Within PBEsol ΔSCF on r2SCAN+rVV10 geometries, an O atom (in CO; bonded to C) of reacted CO (turned into C2H3O (with CH3 from the slab, on O)) on α-cristobalite SiO₂(101) with a surface OCH₃ density of 4.9 nm⁻² (adsorbate coverage of 0.61 per nm²) (remark: its lab check passed, but had no case like this; other products may be lower) is found to have an O 1s core ionization energy (relative to the vacuum level of the surface with no adsorbate, calibrated using one experimental peak) of 536.61 eV and an O 1s binding energy shift relative to the substrate peak of -0.25 eV. Within r2SCAN+rVV10, α-MoO₃(010) (initially bare) at a coverage of 10.8 HBr/nm² (A = 1.29 nm² per surface cell) (remark: a rebuilt layer, which a real surface needn't reach; the slab may be too thin) is found to have a vacuum level offset between the modified and unmodified surfaces (modified minus unmodified), referenced to the bulk-like region of the slab of -1.03 eV. The band of the N-H stretch of weakly hydrogen-bonded NH bonded to two Si (3 modes per cell) at the reacting site before the step N-H* + HfCl4 → N-HfCl3* + HCl on β-Si₃N₄(0001) surface terminated with 6.0 NH₂ and 6.0 NH per nm² (A_cell = 1.5 nm²) was studied in r2SCAN+rVV10 (remark: such values missed their lab check in r2SCAN+rVV10), where its harmonic band position averaged over modes with intensities as weights equals 3394 1/cm and its harmonic frequency with H replaced by D equals 2479 1/cm. Within r2SCAN, diffusion of the pair of substitutional Mg and a vacancy on Si sites along the (011) twin boundary in C54 TiSi2 (with a the shortest axis and c the longest) (remark: not checked against measurements) is found to have a defect formation energy at the boundary minus that of the same defect in bulk TiSi₂ of -0.67 eV.